| formula | space group | case | theory | remark | result |
|---|---|---|---|---|---|
| alpha-quartz SiO2 | P3221 | F on O's site next to a vacancy of O, net spin 0 μB at charge +3 and 1 μB at charge +2, in a metastable form at charge +2 | DD-r2SCAN | one charge is never the lowest (negative U); the pair isn't bound at some charges; an unsure charge correction | generalized coordinate change ΔQ, charge states +3/+2 10.06 amu^½ Å; ΔR_max between charge states +3 and +2 1.01 Å |
| zinc-blende gallium arsenide | - | point defect Pd_Ga, net magnetization 3 μB (q = 0), 2 μB (q = -1) | r²SCAN | the spin is unsure | generalized coordinate change ΔQ, charge states 0/-1 2.55 amu^½ Å; ΔR_max between charge states 0 and -1 0.09 Å |